DFT results

Compound & Space group & Method & Result \\
\hline
Zn$_{3}$CoO$_{4}$ & Pmn2$_{1}$ & r2SCAN+U & occupation n_3d per Zn atom 9.9; Zn 3d-band center vs. VBM (occupied states) -4.86 eV; occupation n_3d per Co atom 7.2; Co 3d-band center vs. VBM (occupied states) -2.45 eV; occupation n_2p per O atom 5.4; O 2p-band center vs. VBM (occupied states) -3.37 eV \\
MgRh$_{6}$Zn$_{5}$ & Immm & DFT-r2SCAN & ε$_{1}$ at 633 nm -1.6; imaginary part of the dielectric function at 633 nm 9.7 \\